DFT results

VZn3 (P6_3/mmc, No. 194) by DFT (PBEsol) → elastic Debye temperature 393.4 K
GaPt2Sc (P4/mmm, No. 123) by hybrid DFT (HSE06) → elastic Debye temperature 277.9 K
Y2PdCdAl4 (Amm2) by DFT (PBEsol) → elastic Debye temperature 388.5 K
C3HfSi2 (Pmm2, No. 25) by DFT (PBEsol) → elastic Debye temperature 486.5 K